Computed values

Rb2OsO2F4 (C2/m), +2.25% shear deformation between [010] and [100] by r2SCAN -> calculated smallest direct gap 1.657 eV
Rh4As4SO3 (Cm) by HISS -> calculated smallest direct gap 1.813 eV
Ba2CaV2O8 (R-3m), cell parameters taken from Ba2SrV2O8 by HSE06 -> calculated smallest direct gap 5.609 eV
defect chalcopyrite CdAl2Te4 (I-4) by DD-RSH-CAM -> calculated smallest direct gap 2.702 eV
Mg2SnPbS2Se2 (Cm), +1% uniaxial strain along [001] by r2SCAN -> calculated smallest direct gap 1.728 eV
Mg2Zn3S4Te (R3m) by r2SCAN -> calculated smallest direct gap 0.716 eV
GaN (gallium nitride), under uniaxial strain of +1.2% in the [1-100] direction by SOGGA11 -> calculated smallest direct gap 2.020 eV [experimental value: unstrained GaN (hexagonal, P63mc): band gap 3.4 eV]
Mg3ZnO4 (Pm-3m), (001)-plane biaxial strain: +2%, cell clamped out of plane by N12-SX -> calculated smallest direct gap 5.139 eV